Calculations on the reaction SbH* → Sb* + H* (decomposition of an adsorbed fragment; the group's H moves to a surface Ge atom that is three or more bonds from its site) bridging neighbouring atoms of two dimers in one row (Ge and Ge) on otherwise clean Ge(001)-2×1 (2.56 nm² cell) with r²SCAN+rVV10 yield a length of the new H-Ge bond in the product of 1.55 Å.